Computed values

crystal	symmetry	system	functional	result	experiment
VZnHgGa	No. 38	-	DFT-r2SCAN	D_calc 10.23 g/cm^3; mean NN distance 2.705 Å	-
SrHOI	No. 186	-	DFT-HSE06	D_calc 4.194 g/cm^3; mean NN distance 1.899 Å; cell parameter a 4.276 Å; lattice parameter c 11.58 Å; average nearest-neighbor distance at the 13-coordinate I site 3.524 Å	-
In2WO6	C2/m	-	DFT-PBEsol	D_calc 7.606 g/cm^3; mean NN distance 1.981 Å; cell parameter a 15.89 Å; b-axis length 3.636 Å; lattice parameter c 8.156 Å; β (conventional cell) 109.2 °	-
caesium hexafluoromanganate(IV)	No. 164	-	DFT-r2SCAN	D_calc 4.497 g/cm^3; mean NN distance 2.106 Å; cell parameter a 6.113 Å; lattice parameter c 4.960 Å; average nearest-neighbor distance at the 6-coordinate Mn site 1.821 Å	Cs2MnF6 (K2PtCl6 type, Fm-3m): density = 4.068 g/cm³ (X-ray density)
Ti3Re8Al	No. 156	-	DFT-r2SCAN	D_calc 14.34 g/cm^3; mean NN distance 2.661 Å; cell parameter a 5.151 Å; lattice parameter c 8.366 Å; average distance from the Re site to its first coordination shell 2.766 Å	-
Mo3GeSi5	No. 107	-	DFT-r2SCAN	D_calc 6.767 g/cm^3; mean NN distance 2.592 Å; cell parameter a 3.223 Å; lattice parameter c 23.66 Å; average nearest-neighbor distance at the 10-coordinate Mo site 2.627 Å	-
Li4Ga2Al2Se3S5	P1	-	DFT-PBEsol	D_calc 3.043 g/cm^3; mean NN distance 2.337 Å; cell parameter a 6.559 Å; b-axis length 6.588 Å; lattice parameter c 8.066 Å; average nearest-neighbor distance at the 4-coordinate Ga site 2.347 Å	-
KSbTe2	R3m	-	DFT-PBEsol	D_calc 4.950 g/cm^3; mean NN distance 3.179 Å; cell parameter a 4.414 Å; lattice parameter c 24.82 Å; average nearest-neighbor distance at the 6-coordinate K site 3.516 Å	-
carbon diselenide	No. 136	-	HSE06+D3	D_calc 2.649 g/cm^3; mean NN distance 1.686 Å; cell parameter a 5.770 Å; lattice parameter c 6.401 Å; average distance from the Se site to its first coordination shell 1.686 Å	-
PbWF6	I4/m	-	DFT-r2SCAN	D_calc 5.136 g/cm^3; mean NN distance 2.023 Å; cell parameter a 6.078 Å; lattice parameter c 8.841 Å; average nearest-neighbor distance at the 6-coordinate W site 1.962 Å	-
C6H18B3Cl6N3Ge3	No. 161	-	r2SCAN+D3(BJ)	D_calc 1.953 g/cm^3; mean NN distance 1.336 Å; cell parameter a 16.80 Å; lattice parameter c 12.43 Å; average nearest-neighbor distance at the 4-coordinate Ge site 2.054 Å	-
TaNb2Mo3	I4/mmm	I4/mmm order with 67% unlike pairs	DFT-r2SCAN	D_calc 10.88 g/cm^3; mean NN distance 2.784 Å; cell parameter a 4.553 Å; lattice parameter c 19.28 Å	-
Al4GeO4	Cmc21	-	DFT-HSE06	D_calc 2.893 g/cm^3; mean NN distance 1.858 Å; cell parameter a 6.206 Å; b-axis length 9.054 Å; lattice parameter c 9.993 Å; average nearest-neighbor distance at the 4-coordinate Ge site 2.356 Å	-
Mg4CdS3Se2	No. 160	-	DFT-r2SCAN	D_calc 4.006 g/cm^3; mean NN distance 2.654 Å; cell parameter a 3.785 Å; lattice parameter c 46.48 Å; average nearest-neighbor distance at the 6-coordinate Mg site 2.660 Å	-
W6AgSe8	No. 148	-	DFT-r2SCAN	D_calc 9.658 g/cm^3; mean NN distance 2.555 Å; cell parameter a 9.830 Å; lattice parameter c 11.36 Å; average nearest-neighbor distance at the 9-coordinate W site 2.649 Å	-
Sc2Pd2Ge3	Cmcm	-	DFT-r2SCAN	D_calc 7.037 g/cm^3; mean NN distance 2.580 Å; cell parameter a 4.024 Å; b-axis length 17.62 Å; lattice parameter c 6.930 Å; average nearest-neighbor distance at the 10-coordinate Pd site 2.754 Å	-